Calculated properties

bare α-Al2O3(0001), C atom (bonded to H and 2 C; one of 5 alike) of intact adsorbed MgCp2, coverage 0.73 per nm²
functional: r2SCAN+rVV10
remark: partly dissociated, with a bond stretched by over 18%
bonded C–H distance: 1.08 Å
shortest C-C bond distance: 1.38 Å
longest C–C bond length: 1.42 Å
vertical distance above the highest heavy atom of the adsorbate-free surface: 3.0 Å

SiO2(101) (α-cristobalite, single SiOH: 4.9 nm⁻²), C atom (in C12H33N4Ti; bonded to 2 H, N and C; C-N 1.49 Å, C-C 1.52 Å) of reacted Ti(NEtMe)4 (turned into C12H33N4Ti (with H from the slab, on O)), adsorbed at an areal density of 0.61/nm²
functional: r2SCAN+rVV10
remark: other products may be lower
bonded C–H distance: 1.09 Å
vertical distance above the highest heavy atom of the adsorbate-free surface: 1.7 Å

AlN(0001) with three NH2 and one NH3 per four outermost Al atoms, one on each, C atom (bonded to 3 H and C; one of 2 alike) of intact adsorbed AlMe2(OiPr), adsorbed at an areal density of 1.00/nm²
functional: r2SCAN+rVV10
remark: the slab has an unscreened polarization field
bonded C–H distance: 1.09 Å
d_C-C: 1.52 Å
vertical distance above the highest heavy atom of the adsorbate-free surface: 3.3 Å

pristine p(2×2)-reconstructed Ge(100) with buckled dimers, C atom (in CH3; bonded to 3 H, and to Ge of the surface) of reacted InMe3 (split into C2H6In (on Ge) and CH3 (on Ge)), adsorbed at an areal density of 0.78/nm²
functional: r2SCAN+rVV10
remark: other products may be lower
bonded C–H distance: 1.09 Å
adsorbate–substrate bond distance d(C–Ge): 1.97 Å
vertical distance above the highest heavy atom of the adsorbate-free surface: 1.4 Å

bare W(110) slab, C atom (bonded to 3 H and C) of intact adsorbed EtOH, adsorbed at an areal density of 0.88/nm²
functional: r2SCAN+rVV10
bonded C–H distance: 1.09 Å
d_C-C: 1.51 Å
vertical distance above the highest heavy atom of the adsorbate-free surface: 3.7 Å

pristine p(2×2)-reconstructed Si(100) with buckled dimers, C atom (bonded to 3 H and Si; one of 3 alike) of intact adsorbed SiMe3Cl, adsorbed at an areal density of 0.85/nm²
functional: r2SCAN+rVV10
remark: at best metastable, as a reacted form is lower
bonded C–H distance: 1.09 Å
bonded C–Si distance: 1.85 Å
vertical distance above the highest heavy atom of the adsorbate-free surface: 3.4 Å

gaseous tert-butylamine (tBuNH2), C atom (bonded to 3 H and C; one of 3 alike), isolated molecule
functional: r2SCAN+rVV10
bonded C–H distance: 1.09 Å
d_C-C: 1.53 Å

bare Mo(110) slab, C atom (bonded to H and 2 C, and to Mo of the surface; one of 2 alike) of intact adsorbed RuCp2, adsorbed at an areal density of 0.89/nm²
functional: r2SCAN+rVV10
remark: partly dissociated, with a bond stretched by over 18%
bonded C–H distance: 1.09 Å
shortest C-C bond distance: 1.41 Å
longest C–C bond length: 1.48 Å
adsorbate–substrate bond distance d(C–Mo): 2.30 Å
vertical distance above the highest heavy atom of the adsorbate-free surface: 2.4 Å

hydroxylated (001) face of anatase-phase TiO2 bearing 4.7 terminal OH groups per square nanometer, C atom (in C9H21O6Ti; bonded to H, O and 2 C; one of 2 alike) of the adsorbed product of the step O-Ti(OiPr)3* + O3 → O-Ti(OiPr)2(OCMe2-OOOH)* (earlier: Ti(OiPr)4 binds at O-H and loses OiPr as iPrOH), adsorbed at an areal density of 0.78/nm²
functional: r2SCAN+rVV10
remark: the real surface's full reconstruction is left out; the product may have lower forms
bonded C–H distance: 1.10 Å
bonded C–O distance: 1.42 Å
d_C-C: 1.52 Å
vertical distance above the highest heavy atom of the adsorbate-free surface: 2.9 Å

gaseous N,N'-dimethyl-2,4-pentanediimine (enamine) (Hnacnac), C atom (bonded to 3 H and C; C-C 1.51 Å), isolated molecule
functional: r2SCAN+rVV10
bonded C–H distance: 1.09 Å

OH-terminated MgO(111) with a bridging OH density of 13.1 nm⁻², C atom (in CH3O3S; bonded to 3 H and S) of the adsorbed product of the step OH* + MeSO3H → O3SMe* + H2O, adsorbed at an areal density of 1.09/nm²
functional: r2SCAN+rVV10
remark: the product may have lower forms
bonded C–H distance: 1.09 Å
bonded C–S distance: 1.77 Å
vertical distance above the highest heavy atom of the adsorbate-free surface: 2.6 Å

β-Si3N4(0001) with 6.0 NH2 and 6.0 NH per nm², C atom (in C4H8O; bonded to 3 H and C) of reacted butanal (turned into C4H10NO (with NH2 from the slab, on Si)), coverage 0.67 per nm²
functional: r2SCAN+rVV10
remark: other products may be lower
bonded C–H distance: 1.09 Å
d_C-C: 1.52 Å
vertical distance above the highest heavy atom of the adsorbate-free surface: 3.0 Å